Formula & Case & Functional & Remark & Surface-normal component of the infrared intensity per cell [km/mol] \\
\hline
otherwise H-covered Si(001)-2×1 & band of the twist of SiH2 bonded to two Si (mixed with the rock of SiH3 bonded to Si; wag of SiH2 bonded to two Si; one mode per cell) at the reacting site after the step Si2H6(g) → Si2H5* + H* (at the two atoms of one dimer (bare Si and bare Si)), 2.4 nm² cell & r2SCAN+rVV10 & not checked against measurements; the product may have lower forms & 5.3 \\
(101)-oriented alpha-cristobalite SiO$_2$ with 4.9 Q3 Si-OH surface sites per nm² & band of the antisymmetric C-H stretch of CH3 bonded to Si (6 modes per cell) at the reacting site before the step O-SiMe3* + InMe3 → O-InMe2* + SiMe4 (earlier: SiMe3(NMe2) binds at O-H and loses NMe2 as HNMe2), 1.6 nm² cell & rev-vdW-DF2 & not checked against measurements & 14 \\